## BPSG (Si28B6P4O75 model, Si:B:P = 14:3:2), one H2 molecule, in the ring of 5 Si, 1 B, 1 P and 7 O atoms forming one cell's bottleneck, centered 2.1 Å from the closest atom of the undeformed glass, with a closest contact of 2.38 Å between H and O
r2SCAN+rVV10 results
remark: the glass is a bond-switching model
hopping distance for the barrier crossing: 5.0 Å
maximum displacement of any glass atom between the initial and final states of the hop: 0.2 Å
ETS − E(shallower site) for that single hop at coarser settings: 0.26 eV
ETS − E(deeper site) for that single hop at coarser settings: 0.35 eV

## a-SiOCN containing 11 at.% H (Si40O40N18C10H14 cell), one HF molecule, at the bottleneck of one simulation cell, centered 2.16 Å from the nearest atom of the unperturbed glass, shortest guest–host contact H···N 2.16 Å
r2SCAN+rVV10 results
remark: the glass is a bond-switching model; for the intact gas, which may also react with the glass; the gas only turns or shifts at the saddle
hopping distance for the barrier crossing: 0.3 Å
maximum displacement of any glass atom between the initial and final states of the hop: 0.3 Å
ETS − E(shallower site) for that single hop at coarser settings: 0.07 eV
ETS − E(deeper site) for that single hop at coarser settings: 0.09 eV

## organosilicate glass (SiCOH) with two methyl groups to three Si (modelled as Si27C18O45H54), one CH4 molecule, at one cell's bottleneck, centred 2.17 Å from the nearest atom of the undisturbed glass, closest contact H to H 2.23 Å
r2SCAN+rVV10 results
remark: the glass is a bond-switching model
hopping distance for the barrier crossing: 5.6 Å
maximum displacement of any glass atom between the initial and final states of the hop: 1.3 Å
ETS − E(shallower site) for that single hop at coarser settings: 0.26 eV
ETS − E(deeper site) for that single hop at coarser settings: 0.40 eV

## amorphous silicon oxycarbide with 9% C and no H (modelled as Si42C10O64), one N2 molecule, at one cell's bottleneck, in a ring of 12 Si, 1 C and 11 O atoms, centred 2.82 Å from the nearest atom of the undisturbed glass, closest contact N to O 2.90 Å
r2SCAN+rVV10 results
remark: the glass is a bond-switching model; for the intact gas, which may also react with the glass; the top is approximate, as no saddle converged
hopping distance for the barrier crossing: 6.7 Å
maximum displacement of any glass atom between the initial and final states of the hop: 0.0 Å
ETS − E(shallower site) for that single hop at coarser settings: 0.15 eV
ETS − E(deeper site) for that single hop at coarser settings: 0.18 eV

## amorphous SiO2 of ordinary density, built by bond switching, one H2O molecule, at one cell's bottleneck, in a ring of 7 Si and 7 O atoms, centred 2.37 Å from the nearest atom of the undisturbed glass, closest contact H to O 1.72 Å
r2SCAN+rVV10 results
remark: the glass is a bond-switching model
hopping distance for the barrier crossing: 3.8 Å
maximum displacement of any glass atom between the initial and final states of the hop: 0.3 Å
ETS − E(shallower site) for that single hop at coarser settings: 0.42 eV
ETS − E(deeper site) for that single hop at coarser settings: 0.67 eV

## amorphous SiC:H dielectric whose H atomic fraction is 42% (represented by Si40C44H60), one HCl molecule, bottleneck aperture in one simulation box, ringed by 9 Si and 9 C atoms, centered 1.59 Å from the closest atom of the empty glass, 1.17 Å H-to-H closest contact
r2SCAN+rVV10 results
remark: the glass is a bond-switching model; for the intact gas, which may also react with the glass; a lower path may be missing
hopping distance for the barrier crossing: 6.0 Å
maximum displacement of any glass atom between the initial and final states of the hop: 0.5 Å
ETS − E(shallower site) for that single hop at coarser settings: 2.24 eV
ETS − E(deeper site) for that single hop at coarser settings: 2.87 eV

## amorphous SiBCN with 8% H (modelled as Si28B24N54C8H10), one H2 molecule, at one cell's bottleneck, in a ring of 3 Si, 4 B, 1 C and 6 N atoms, centred 1.54 Å from the nearest atom of the undisturbed glass, closest contact H to H 1.79 Å
r2SCAN+rVV10 results
remark: the glass is a bond-switching model; for the intact gas, which may also react with the glass
hopping distance for the barrier crossing: 9.8 Å
maximum displacement of any glass atom between the initial and final states of the hop: 0.0 Å
ETS − E(shallower site) for that single hop at coarser settings: 0.77 eV
ETS − E(deeper site) for that single hop at coarser settings: 0.78 eV

## amorphous SiO2 with one OH group per six Si atoms (Si36O75H6 model), one CO molecule, diffusion bottleneck of a single cell, in an Si6O6 ring, centered 1.93 Å from the closest atom of the guest-free glass, closest contact d(C–O) = 2.47 Å
r2SCAN+rVV10 results
remark: the glass is a bond-switching model
hopping distance for the barrier crossing: 5.7 Å
maximum displacement of any glass atom between the initial and final states of the hop: 0.5 Å
ETS − E(shallower site) for that single hop at coarser settings: 0.99 eV
ETS − E(deeper site) for that single hop at coarser settings: 1.63 eV

## amorphous phase of Al2O3, one He atom, diffusion bottleneck of a single cell, in an Al4O4 ring, centered 1.82 Å from the closest atom of the guest-free glass, closest contact d(He–O) = 1.96 Å
r2SCAN+rVV10 results
remark: a learned potential made the glass
hopping distance for the barrier crossing: 3.8 Å
maximum displacement of any glass atom between the initial and final states of the hop: 0.2 Å
ETS − E(shallower site) for that single hop at coarser settings: 0.47 eV
ETS − E(deeper site) for that single hop at coarser settings: 1.95 eV

## a-SiCN:H with 39 at.% H (modeled as Si36N22C28H54), one H2O molecule, one simulation cell's bottleneck, Si13C10N3 ring, centered 1.92 Å from the closest atom of the pristine glass, closest contact H···H = 1.95 Å
r2SCAN+rVV10 results
remark: the glass is a bond-switching model; for the intact gas, which may also react with the glass
hopping distance for the barrier crossing: 5.2 Å
maximum displacement of any glass atom between the initial and final states of the hop: 0.7 Å
ETS − E(shallower site) for that single hop at coarser settings: 0.54 eV
ETS − E(deeper site) for that single hop at coarser settings: 0.66 eV

## fluorinated silica glass (SiOF) at 7 at.% F (simulated as Si36F8O68), one Ne atom, at the bottleneck of one simulation cell, centered 2.44 Å from the nearest atom of the unperturbed glass, shortest guest–host contact Ne···F 2.61 Å
r2SCAN+rVV10 results
remark: the glass is a bond-switching model; the top is approximate, as no saddle converged
hopping distance for the barrier crossing: 3.9 Å
maximum displacement of any glass atom between the initial and final states of the hop: 0.2 Å
ETS − E(shallower site) for that single hop at coarser settings: 0.06 eV
ETS − E(deeper site) for that single hop at coarser settings: 0.09 eV

## a-SiCN:H with 21 at.% H (modeled as Si46N32C26H28), one H2O molecule, at the migration bottleneck of one glass model, inside a ring with 9 Si, 4 C and 5 N members, centred 1.68 Å from the nearest atom before gas insertion, tightest contact 1.52 Å from guest H to host N
r2SCAN+rVV10 results
remark: the glass is a bond-switching model; for the intact gas, which may also react with the glass
hopping distance for the barrier crossing: 4.6 Å
maximum displacement of any glass atom between the initial and final states of the hop: 0.3 Å
ETS − E(shallower site) for that single hop at coarser settings: 0.64 eV
ETS − E(deeper site) for that single hop at coarser settings: 1.19 eV

## organosilicate glass (SiCOH) with one methyl group to each Si (modelled as Si22C22O33H66), one He atom, at one cell's bottleneck, centred 1.49 Å from the nearest atom of the undisturbed glass, closest contact He to H 2.26 Å
r2SCAN+rVV10 results
remark: the glass is a bond-switching model
hopping distance for the barrier crossing: 4.7 Å
maximum displacement of any glass atom between the initial and final states of the hop: 1.7 Å
ETS − E(shallower site) for that single hop at coarser settings: 0.09 eV
ETS − E(deeper site) for that single hop at coarser settings: 0.21 eV

## amorphous phase of HfO2, one He atom, at the bottleneck of one cell, in a ring of 5 Hf and 5 O atoms, centered 0.93 Å from the nearest atom of the unperturbed glass, shortest contact He–Hf 1.95 Å
r2SCAN+rVV10 results
remark: a learned potential made the glass; bonds of the glass change
hopping distance for the barrier crossing: 5.5 Å
maximum displacement of any glass atom between the initial and final states of the hop: 0.4 Å
ETS − E(shallower site) for that single hop at coarser settings: 0.62 eV
ETS − E(deeper site) for that single hop at coarser settings: 0.75 eV

## organosilicate glass (SiCOH) with 25% of the bridging O atoms replaced by CH2 (Si32C16O48H32 supercell), one NO molecule, bottleneck of a single cell, ring of 7 Si + 1 C + 6 O, center 2.06 Å from nearest unperturbed host atom, min. contact O–H 2.13 Å
r2SCAN+rVV10 results
remark: the glass is a bond-switching model; the search can miss sites where the gas takes an electron or reacts
hopping distance for the barrier crossing: 5.3 Å
maximum displacement of any glass atom between the initial and final states of the hop: 1.6 Å

## amorphous phase of Al2SiO5, one N2 molecule, at the migration bottleneck of one glass model, inside a ring with 3 Al, 3 Si and 6 O members, centred 1.59 Å from the nearest atom before gas insertion, tightest contact 2.37 Å from guest N to host O
r2SCAN+rVV10 results
remark: a learned potential made the glass; bonds of the glass change
hopping distance for the barrier crossing: 5.9 Å
maximum displacement of any glass atom between the initial and final states of the hop: 0.5 Å
ETS − E(shallower site) for that single hop at coarser settings: 1.47 eV
ETS − E(deeper site) for that single hop at coarser settings: 2.69 eV

## amorphous phase of Si4O5N2, one Kr atom, at the migration bottleneck of one glass model, inside a ring with 8 Si, 3 N and 5 O members, centred 1.86 Å from the nearest atom before gas insertion, tightest contact 2.57 Å from guest Kr to host O
r2SCAN+rVV10 results
remark: a learned potential made the glass
hopping distance for the barrier crossing: 6.9 Å
maximum displacement of any glass atom between the initial and final states of the hop: 0.2 Å
ETS − E(shallower site) for that single hop at coarser settings: 1.71 eV
ETS − E(deeper site) for that single hop at coarser settings: 1.86 eV

## amorphous phase of AlN, one Ar atom, diffusion bottleneck of a single cell, in an Al5N5 ring, centered 1.68 Å from the closest atom of the guest-free glass, closest contact d(Ar–N) = 2.36 Å
r2SCAN+rVV10 results
remark: a learned potential made the glass; bonds of the glass change; a lower path may be missing
hopping distance for the barrier crossing: 2.0 Å
maximum displacement of any glass atom between the initial and final states of the hop: 1.2 Å
ETS − E(shallower site) for that single hop at coarser settings: 1.10 eV
ETS − E(deeper site) for that single hop at coarser settings: 1.18 eV

## P2O5-SiO2 glass with an atomic ratio Si:P of 8:1 (model composition Si32P4O74), one CH4 molecule, at the bottleneck of one simulation cell, centered 2.08 Å from the nearest atom of the unperturbed glass, shortest guest–host contact H···O 2.08 Å
r2SCAN+rVV10 results
remark: the glass is a bond-switching model
hopping distance for the barrier crossing: 7.6 Å
maximum displacement of any glass atom between the initial and final states of the hop: 0.1 Å
ETS − E(shallower site) for that single hop at coarser settings: 1.40 eV
ETS − E(deeper site) for that single hop at coarser settings: 1.54 eV

## amorphous phase of Si2N2O, one Ar atom, diffusion bottleneck of a single cell, ring with 5 Si, 4 N and 1 O, center 2.05 Å from the nearest atom of the guest-free host, shortest contact d(Ar–Si) = 2.43 Å
r2SCAN+rVV10 results
remark: a learned potential made the glass
hopping distance for the barrier crossing: 5.2 Å
maximum displacement of any glass atom between the initial and final states of the hop: 0.7 Å
ETS − E(shallower site) for that single hop at coarser settings: 2.06 eV
ETS − E(deeper site) for that single hop at coarser settings: 3.43 eV

## threefold-coordinated (sp²) amorphous BN, one Ne atom, diffusion bottleneck of a single cell, in an B8N8 ring, centered 2.15 Å from the closest atom of the guest-free glass, closest contact d(Ne–N) = 2.33 Å
r2SCAN+rVV10 results
remark: the glass is a bond-switching model
hopping distance for the barrier crossing: 5.7 Å
maximum displacement of any glass atom between the initial and final states of the hop: 0.1 Å
ETS − E(shallower site) for that single hop at coarser settings: 0.61 eV
ETS − E(deeper site) for that single hop at coarser settings: 0.78 eV

## amorphous phase of InGaZnO4, one He atom, in the ring of 1 Ga, 2 In, 1 Zn and 4 O atoms forming one cell's bottleneck, centered 1.52 Å from the closest atom of the undeformed glass, with a closest contact of 2.07 Å between He and O
r2SCAN+rVV10 results
remark: a learned potential made the glass
hopping distance for the barrier crossing: 3.4 Å
maximum displacement of any glass atom between the initial and final states of the hop: 0.3 Å
ETS − E(shallower site) for that single hop at coarser settings: 0.65 eV
ETS − E(deeper site) for that single hop at coarser settings: 0.79 eV

## hydrogenated amorphous carbon (a-C:H) with 36% H (modelled as C96H54), one Ne atom, at one cell's bottleneck, centred 1.89 Å from the nearest atom of the undisturbed glass, closest contact Ne to H 1.99 Å
r2SCAN+rVV10 results
remark: the glass is a bond-switching model
hopping distance for the barrier crossing: 4.3 Å
maximum displacement of any glass atom between the initial and final states of the hop: 0.2 Å
ETS − E(shallower site) for that single hop at coarser settings: 0.36 eV
ETS − E(deeper site) for that single hop at coarser settings: 0.42 eV

## methylated silica glass (SiCOH) with three Si atoms per methyl group (simulation cell Si30C10O55H30), one CO2 molecule, at the bottleneck of one simulation cell, in a ring of 11 Si and 11 O, centered 1.64 Å from the nearest atom of the unperturbed glass, shortest contact O–H 2.38 Å
r2SCAN+rVV10 results
remark: the glass is a bond-switching model
hopping distance for the barrier crossing: 5.5 Å
maximum displacement of any glass atom between the initial and final states of the hop: 0.6 Å
ETS − E(shallower site) for that single hop at coarser settings: 0.53 eV
ETS − E(deeper site) for that single hop at coarser settings: 0.55 eV

## amorphous phase of ZrO2, one Ar atom, diffusion bottleneck of a single cell, in an Zr5O5 ring, centered 0.95 Å from the closest atom of the guest-free glass, closest contact d(Ar–O) = 2.41 Å
r2SCAN+rVV10 results
remark: a learned potential made the glass; bonds of the glass change; a lower path may be missing
hopping distance for the barrier crossing: 3.8 Å
maximum displacement of any glass atom between the initial and final states of the hop: 1.1 Å
ETS − E(shallower site) for that single hop at coarser settings: 0.77 eV
ETS − E(deeper site) for that single hop at coarser settings: 0.92 eV

## amorphous phase of Nb2O5, one Ne atom, diffusion bottleneck of a single cell, in an Nb7O7 ring, centered 1.89 Å from the closest atom of the guest-free glass, closest contact d(Ne–O) = 2.26 Å
r2SCAN+rVV10 results
remark: a learned potential made the glass
hopping distance for the barrier crossing: 4.4 Å
maximum displacement of any glass atom between the initial and final states of the hop: 0.1 Å
ETS − E(shallower site) for that single hop at coarser settings: 1.12 eV
ETS − E(deeper site) for that single hop at coarser settings: 1.38 eV